| crystal | case | theory | remark | core-level C 1s binding-energy shift (relative to C bonded to 2 H, N and C in gaseous Hf(NEt2)4) [eV] | initial-state part of the C 1s shift (relative to C bonded to 2 H, N and C in gaseous Hf(NEt2)4) [eV] | final-state (screening) part of the C 1s shift (relative to C bonded to 2 H, N and C in gaseous Hf(NEt2)4) [eV] |
|---|---|---|---|---|---|---|
| a-SiO2 with OH coverage of 4.1 nm⁻² | C atom (in C16H41HfN4; bonded to 2 H, N and C; C-N 1.45 Å, C-C 1.52 Å; one of 5 alike) of reacted Hf(NEt2)4 (turned into C16H41HfN4 (with H from the slab, on O)), at a coverage of 0.34/nm² | r2SCAN ΔSCF on r2SCAN+rVV10 geometries | not checked against measurements; one small patch, and a learned potential made the glass; the surface is metastable, as it has a lower form; other products may be lower | 0.04 | 0.45 | -0.41 |